Calculated properties

| Compound | Space group | Method | Result |
|---|---|---|---|
| Hg2TcCl8 | C2/m | r2SCAN+rVV10 | hole density of states mass 9.1 m_e; effective density of valence states at 300 K 6.9e+20 per cm³; distance to the next valence band of its spin 0.07 eV |
| Li2InAlTe4 | I-4 | r2SCAN+rVV10 | distance to the next valence band 0.05 eV |
| Sn3TeSe2 | P-3m1 | r2SCAN+rVV10 | calculated band gap with spin-orbit coupling 0.15 eV |
| C3H7CoNO7 | P2_12_12_1 | r2SCAN+U+rVV10 | elastic constant (C11) 45.8 GPa; elastic constant (C12) 21.8 GPa; elastic constant (C13) 13.7 GPa; elastic constant (C22) 43.5 GPa; elastic constant (C23) 11.5 GPa; elastic constant (C33) 23.8 GPa |